Calculated properties

With a dielectric-dependent hybrid + spin-orbit coupling, we obtain for the junction between strontium stannate and KTa0.25Nb0.75O3 (substrate: SrSnO3(001)) (remark: this method failed a lab check: barrier for electrons) an electron barrier from SrSnO3 into KTa0.25Nb0.75O3 of -0.667 eV.
Calculations on the junction between InAsP (P content 37.5%) and Hg0.0625Cd0.9375S0.3125Se0.6875 (substrate: InAs(110)) with HSE06 + spin-orbit coupling (remark: this method failed a lab check: barrier for electrons) yield an electron barrier from InAs0.625P0.375 into Hg0.0625Cd0.9375S0.3125Se0.6875 of 0.120 eV.